{"formula": "WMoCr(100)", "sg": "P4/nmm", "case": "thickness t = 7.6 Å", "xc": "LDA", "DOS within ~0.2 eV of EF [states/eV per atom]": 0.984}